Simulation summary

* Rb2Ga2PbSn [P4mm]: r2SCAN (remark: doubtful) R(589 nm) 31.20 %, extinction coefficient k at 589 nm 1.398
* CsAgCdSe2 [I-4m2], on the lattice of CsAgCdTe2: RS-DDH R(589 nm) 18.10 %, optical constant n at 589 nm 2.459, extinction coefficient k at 589 nm 0.209, optical constant n at 193 nm 2.262, extinction coefficient k at 193 nm 1.429
* Ba3In2O6 [I4/mmm]: vdW-DF2 (remark: doubtful) R(589 nm) 15.69 %
* Ta4Fe5Ge [P4/mmm]: PBEsol R(589 nm) 57.14 %, optical constant n at 589 nm 4.141, extinction coefficient k at 589 nm 3.495, optical constant n at 193 nm 1.306, extinction coefficient k at 193 nm 2.919
* ZrNbCN [Pmma]: r2SCAN R(589 nm) 42.15 %, optical constant n at 589 nm 2.374, extinction coefficient k at 589 nm 2.243, optical constant n at 193 nm 2.345, extinction coefficient k at 193 nm 2.296
* AgPtCuAl5 [P4mm], on the lattice of CoPtCuAl5: r2SCAN R(589 nm) 72.81 %, optical constant n at 589 nm 2.897, extinction coefficient k at 589 nm 5.238, optical constant n at 193 nm 1.044, extinction coefficient k at 193 nm 1.874
* AuCu2GaS4 [I-42m], +2% biaxial strain in the (001) plane, other dimensions held: r2SCAN R(589 nm) 3.380 %, optical constant n at 589 nm 1.346, extinction coefficient k at 589 nm 0.262, optical constant n at 193 nm 2.139, extinction coefficient k at 193 nm 1.358
* LaPtPO [P4/nmm]: PBEsol R(589 nm) 27.43 %, optical constant n at 589 nm 3.171, extinction coefficient k at 589 nm 0.282, optical constant n at 193 nm 2.246, extinction coefficient k at 193 nm 1.607
* Cr2C [I4/mcm]: r2SCAN R(589 nm) 64.57 %, optical constant n at 589 nm 3.698, extinction coefficient k at 589 nm 4.436, optical constant n at 193 nm 1.989, extinction coefficient k at 193 nm 2.582
* Ta5MoSi2 [P-4m2]: mBEEF R(589 nm) 56.00 %, optical constant n at 589 nm 3.918, extinction coefficient k at 589 nm 3.381, optical constant n at 193 nm 1.882, extinction coefficient k at 193 nm 2.720
* Cu5AgP [P4/mmm]: PBEsol R(589 nm) 62.94 %, optical constant n at 589 nm 1.996, extinction coefficient k at 589 nm 3.545, optical constant n at 193 nm 1.206, extinction coefficient k at 193 nm 1.671
* CdSn2Se3 [I4/mmm]: SCAN R(589 nm) 55.28 %, optical constant n at 589 nm 4.510, extinction coefficient k at 589 nm 3.159, optical constant n at 193 nm 1.175, extinction coefficient k at 193 nm 1.592